sapphire (aluminium oxide), C–Ge complex (CO–GeAl), global-minimum configuration found for each charge state by HSE06 (remark: the supercell may bias an open shell's anisotropy; not checked against measurements) → dE_f/dε for biaxial strain in the (001) plane, tension positive, q = 0 -195 meV/%, strain derivative of the defect formation energy for uniaxial stress along [100] (tensile strain positive), charge state 0, minimum over defect orientations -86 meV/%, rate of change of the formation energy with uniaxial-stress tensile strain along [100], q = 0, highest value over orientations -53 meV/%
m-hafnium dioxide, C–Sr complex (CO–SrHf), global-minimum configuration found for each charge state by DD-r2SCAN (remark: the supercell may bias an open shell's anisotropy; not checked against measurements) → slope of defect formation energy vs. (001) biaxial tensile strain, charge state -1, Fermi level at VBM -419 meV/%, dE^f/dε under [100] uniaxial tension, charge state -1, EF = EV -209 meV/%
monoclinic zirconium oxide (P2_1/c, #14), Mg–Ta complex (MgZr–TaZr), global-minimum configuration found for each charge state by HSE06 (remark: the supercell may bias an open shell's anisotropy; not checked against measurements) → slope of defect formation energy vs. (001) biaxial tensile strain, charge state -2, Fermi level at VBM -23 meV/%, dE^f/dε under [100] uniaxial tension, charge state -2, EF = EV -63 meV/%